Computed values

According to LAK on r²SCAN geometries, an In atom (neighbours O at 2.06, 2.06, 2.15, 2.20 and 2.26 Å; nearest metal Ga at 3.17 Å; 2.33 Å from the defect) at an O vacancy (charge +2; the missing O was bonded to 3 In; nearest metals In at 1.9 Å, In at 2.3 Å, In at 2.3 Å, Ga at 3.0 Å and Ga at 3.5 Å) in a-InGaZnO4 model prepared by cooling at 3 K/ps (remark: such values missed their lab check, which had only other elements; a learned potential made the glass) has a quadrupole coupling C_Q of ¹¹⁵In of 210 MHz and a field-gradient asymmetry η of 0.79.